DFT results

2D heterojunction of monolayer PtSe<sub>2</sub> and polar α-In<sub>2</sub>Se<sub>3</sub>-structured monolayer Ga<sub>2</sub>Se<sub>3</sub>, cells: 1×1 on 1×1, strained to fit: polar layer, polar-layer dipole: from away (initial) to toward PtSe<sub>2</sub> (final); HSE06 on r2SCAN+rVV10 geometries (remark: not checked against measurements); change in the valence band offset (PtSe2's edge minus the polar layer's) -1.350 eV; change in the mean electrostatic potential at PtSe2's atoms relative to the polar layer's 1.326 V
monolayer GaSe on a polar monolayer of α-In2Se3-type Ga2Se3, 1×1 on 1×1 cells, the polar layer strained to fit, as the polar layer's dipole switches from away from GaSe to toward it; HSE06 on r2SCAN+rVV10 geometries (remark: not checked against measurements); change in the valence band offset (GaSe's edge minus the polar layer's) -1.267 eV; change in the mean electrostatic potential at GaSe's atoms relative to the polar layer's 1.300 V
2D heterojunction of monolayer WS<sub>2</sub> and polar α-In<sub>2</sub>Se<sub>3</sub>-structured monolayer Ga<sub>2</sub>S<sub>3</sub>, 2×2 on √3×√3 cells, rotated by 30°, the polar layer strained to fit, as the polar layer's dipole switches from away from WS2 to toward it; HSE06 on r2SCAN+rVV10 geometries (remark: not checked against measurements); change in the valence band offset (WS2's edge minus the polar layer's) -1.548 eV; change in the conduction band offset (WS2's edge minus the polar layer's) -1.571 eV; change in the mean electrostatic potential at WS2's atoms relative to the polar layer's 1.554 V